Calculations on Mo(CO)6* + O* → Mo(CO)5* + CO2* on Mo(111) with harmonic transition-state theory on RPBE//rev-vdW-DF2 (remark: a lower minimum lies just before the saddle) yield a 200 °C forward rate constant per site at unit coverages, log10(k/s⁻¹) of 0.4, a 300 °C forward rate constant per site at unit coverages, log10(k/s⁻¹) of 2.7 and a 400 °C forward rate constant per site at unit coverages, log10(k/s⁻¹) of 4.4.

Calculations on As in place of one Ni atom 0.7 Å below the Si-terminated NiSi2(111) surface (As relaxes off the site) with RPBE on rescaled rev-vdW-DF2 geometries (remark: the same calculation in rev-vdW-DF2 missed its lab check on pure metals) yield a formation energy of substitutional As on the Ni site relative to AsH$_{3}$(g) − 3/2 H$_{2}$(g) and ferromagnetic Ni(s) of 0.82 eV and an E$_{segr}$ from a like site at 3.8 Å depth to this site (negative if exothermic) of -2.80 eV.

With rev-vdW-DF2, we obtain for the band of the Al-Cl stretch of Cl bonded to Al (one mode per cell) at the reacting site after the step HfCl4 → HfCl3* + Cl* on clean Al(111) (cell area 1.1 nm²) (remark: the product may have lower forms) a mean length of the bonds involved in the stretch of 2.178 Å.

Calculations on the reaction benzotriazole → C6H4N3* + H* (by C-H scission) on bare Cu(111) (0.88 nm² cell) with r2SCAN+rVV10 yield a C–H separation at the saddle point for the bond that breaks of 1.56 Å and a lower bound on the saddle-point imaginary frequency of 996 cm-1.

Calculations on defective rutile TiO$_{2}$ with 4 Ti substituted by Ta and 1 additional Ti atom removed in a cell of 12 formula units (lowest-energy configuration found, relaxed to zero stress, space group P1, ideal rutile axes with a ≤ b, single domain at 0 K and constant strain) with PBEsol (remark: the same calculation in r2SCAN+rVV10 missed its lab check; the rutile cell can't hold a distortion that may lower it; a very soft mode makes the permittivity uncertain along one axis; functionals disagree on whether it's polar; the cell is polar, so this may be a frozen ferroelectric's response; undoped rutile TiO2 comes out much too soft) yield a lowest principal static dielectric constant of 105, a median eigenvalue of the static permittivity tensor ε$_{s}$ of 293 and a largest principal static dielectric constant of 730.

With r²SCAN, we obtain for a V$_\text{O}$-V$_\text{O}$ pair in baddeleyite-type HfO$_{2}$ (lowest-energy structure taken separately for each charge) (remark: the supercell may bias an open shell's anisotropy; not checked against measurements) a lowest principal value of the force dipole tensor at defect charge q = +1, Fermi level at the top of the valence band (positive when it dilates the crystal) of -5.7 eV, an intermediate principal value of the force dipole tensor (elastic dipole, positive for dilation of the crystal) in the +1 charge state, E$_{F}$ at the valence band top of -4.2 eV and a P$_{1}$ in the +1 charge state for E$_{F}$ = E$_{v}$ (elastic dipole principal values ordered P$_{1}$ ≥ P$_{2}$ ≥ P$_{3}$, positive for dilatation of the crystal) of -0.6 eV.

Calculations on an O atom (bonded to 3 In and 1 Ga; 3.23 Å from the defect) at an O vacancy (charge 0; the missing O was bonded to 1 In and 2 Ga; nearest metals Ga at 2.0 Å, In at 2.1 Å, Ga at 2.3 Å, In at 2.4 Å and In at 3.2 Å) in amorphous In-Ga oxide (In:Ga = 2:1) with LAK on r2SCAN geometries (remark: such values missed their lab check; a learned potential made the glass) yield an electric quadrupole coupling constant C_Q of the O-17 nucleus of -2.16 MHz.

Calculations on the gas-phase reaction CoCp(CO) + Si(NH2)4 → CoH(NHSi(NH2)3)Cp(CO) (second reactant: a molecular model of an amino group; surface modeled: silicon nitride) with r2SCAN-D4//ωB97X-D3(BJ) (remark: not checked against measurements) yield a Δ$_{r}$H(298 K) of 12.5 kJ/mol.